Computed values

[DFT (r2SCAN)] monoclinic LaAuS2 (space group #12): V/N = 28.5 Å³/atom
[SevenNet-l3i5 (machine-learned potential)] AuAg3 (space group Cmcm): V/N = 18.1 Å³/atom
[DFT-PBEsol] hexagonal Li2IrSi3 (space group #194): V/N = 14.0 Å³/atom
[DFT-PBEsol] ThCr2Si2-type TbFe2Ge2 (space group #139): V/N = 15.4 Å³/atom
[hybrid DFT (HSE06)] orthorhombic TiV5CrMo (space group #71): V/N = 13.5 Å³/atom
[hybrid DFT (HSE06)] Rb2MoCl4Br2 (space group I4/mmm): V/N = 31.7 Å³/atom
[DFT-PBEsol] trigonal RbK2Nb3O9 (space group #156): V/N = 13.0 Å³/atom
[DFT (r2SCAN)] trigonal Mn2Ga2Ge (space group #164) (remark: doubtful): V/N = 15.3 Å³/atom